Computed values

When LaGeSi (Imma, no. 74) is calculated with DFT-r2SCAN, the absorption cross section per unit volume of a small sphere in water from 400 to 700 nm is 17 μm²/μm³ and the absorption cross section per unit volume of a small sphere in water from 700 to 1350 nm is 5.0 μm²/μm³.
We ran DFT-HSE06 on Sr₂BrClF₂ (P4mm, no. 99) and found that its computed lowest direct bandgap is 6.88 eV, its computed Eg^SOC is 6.73 eV and its computed lowest direct bandgap including spin-orbit interaction is 6.73 eV.